Calculated properties

When gaseous Sb(OEt)3⁺ (doublet, rearranged, cation of: triethoxoantimony) is calculated with ωB97X-D3(BJ), the d_min(Sb–O) is 1.889 Å.
We ran PBE0-D3(BJ) on gaseous Sb(OEt)3 and found that its shortest centre–ligand Sb–O bond length is 1.936 Å, its maximum centre–ligand Sb–O bond distance is 1.960 Å, its IAO charge on the central Sb is 1.45 e and its q_Bader(Sb), central atom is 1.91 e.
We ran ωB97X-D3(BJ) on gaseous SbO(OH)2⁺ (singlet, rearranged, cation of: dihydroxooxoantimony) and found that its d_min(Sb–O) is 1.871 Å.
We ran ωB97X-D3(BJ) on gaseous SbO(OH)⁺ (doublet, cation of: hydroxooxoantimony) and found that its shortest centre–ligand Sb–O bond distance is 1.871 Å, its longest Sb–O distance from the central atom to a ligand is 1.920 Å and its O–Sb–O angle is 96 deg.
When gaseous Sb(OtBu)3 is calculated with PBE0-D3(BJ), the shortest centre–ligand Sb–O bond length is 1.931 Å, the maximum centre–ligand Sb–O bond distance is 1.968 Å, the IAO charge on the central Sb is 1.42 e and the q_Bader(Sb), central atom is 1.90 e.